Formula, Space group, Case, Theory, Remark, Substitutional energy [eV]
2H delafossite copper aluminum dioxide, -, "iron on the aluminum site, site fraction 1/8", DFT (PBEsol), -, 5.16
TiPtAl5, P4/mmm, "Si substituting for Al (12-fold site), 1 in 20", mBEEF, -, 0.81
Rh2NiGa3, P4/mmm, "aluminum on the gallium site (14-fold site), site fraction 1/12", vdW-DF2, doubtful: it includes the strain energy of another functional's geometry, -1.23
Ti3WGe4Si4, P2, "tantalum on the titanium site (next to 6 Ge, 4 Si, 2 Ti and 2 W), site fraction 1/6", DFT-LDA, doubtful: it includes the strain energy of another functional's geometry, 0.78
La2Ir3PdAl4, P-4m2, "platinum on the palladium site, site fraction 1/4", DFT (PBEsol), -, -0.51
SrB2MnO6, R-3, "selenium on the oxygen site, site fraction 1/24", r2SCAN meta-GGA, -, 4.86
Ag2Cu2TiS4, I-42m, "Sc substituting for Ti, 1 in 4", r2SCAN meta-GGA, -, 0.46
WMoSi4C6, P3m1, "aluminum on the silicon site (site 1 of 4), site fraction 1/16", DFT (PBEsol), -, 0.68
In5Ga2As7, Cm, "zinc on the indium site (site 4 of 5), site fraction 1/15", r2SCAN meta-GGA, -, 0.63
Y5Si3, P6_3/mcm, "palladium on the silicon site, site fraction 1/12", rMS-RPBEl, doubtful: it includes the strain energy of another functional's geometry, 0.60
ScPdSn, P-62c, "nickel on the palladium site (10-fold site), site fraction 1/12", r2SCAN+rVV10, -, 0.82
ZrNi2Si2, I4/mmm, "vanadium on the silicon site, site fraction 1/10", r2SCAN+rVV10+SOC, -, 2.91